Calculated properties

r2SCAN+rVV10 run on NH₄Mo₃S₆·NH₃(001) (P1, triclinic) (remark: may be polar) finished: γ_surf = 0.4 J m-2
HSE run on magnesium nickel oxide (MgNi₂O₄) (I4₁/amd, tetragonal) finished: mean atomic volume = 10 Å³/atom